crystal, symmetry, system, method, remark, result
rhombohedral C4NbZr3, No. 166, uniaxially strained by -1.2% along [1-100], DFT-PBE, -, cell length c 32.33 angstrom; mass density 6.896 g/cm3; avg. NN distance rNN 2.296 angstrom; smallest first-neighbour distance of carbon 2.258 angstrom; maximum distance from C to its first-shell neighbors 2.352 angstrom; mean lateral strain ε_lat 0.266 %
orthorhombic HfSe4V, No. 65, -, DFT (LDA), -, total magnetic moment per atom 0.2 μB/atom
tetragonal PbTiO3, P4mm, "+2.4% biaxial strain in the (001) plane, other dimensions held", GW (G0W0 from PBE), -, theoretical smallest direct gap 3.857 eV
Sn2Ge3SiN8, C2, "+3.6% biaxial strain in the (001) plane, other dimensions held", DFT-PBE, -, theoretical smallest direct gap 0.584 eV
monoclinic BiPb2S6Ta, No. 12, -, PET-OMat-S (machine-learned potential), without LO-TO splitting, highest optical phonon frequency at Γ 380 1/cm
MgCo6Ga6, P6/mmm, -, DFT-PBEsol, -, mass density 7.933 g/cm3; avg. NN distance rNN 2.464 angstrom; unit cell dimension a 4.925 angstrom; cell length c 7.936 angstrom; average first-shell bond length around the Ga site 2.496 angstrom
orthorhombic As4BaFe4Rb, No. 65, -, DFT (LDA), -, total magnetic moment per atom 0.0 μB/atom
cubic Au3Bi, No. 225, -, DFT-PBEsol, without LO-TO splitting, highest optical phonon frequency at Γ 85 1/cm